Al3Sc in Pm-3m, Cr solute, element-rich limits at μ_i = μ_i(pure element) or where a vacancy formation energy reaches zero, other compounds neglected / optB86b-vdW on r2SCAN geometries (remark: the same calculation in r2SCAN missed its lab check) / equilibrium E_a for Al-vacancy-assisted diffusion from the ground-state site, Al-rich 3.48 eV / activation energy for Al-vacancy-mediated diffusion at equilibrium under Sc-rich conditions, referenced to the most stable site 2.09 eV
TiAl3 in I4/mmm, dissolved W, rich limits set by the pure elements or spontaneous vacancies, ignoring other compounds / r²SCAN (remark: this method missed its lab check; this route is in doubt) / activation energy for Al-vacancy-mediated diffusion at equilibrium under Ti-rich conditions, referenced to the most stable site 2.98 eV / equilibrium E_a for Al-vacancy-assisted diffusion from the ground-state site, Al-rich 5.84 eV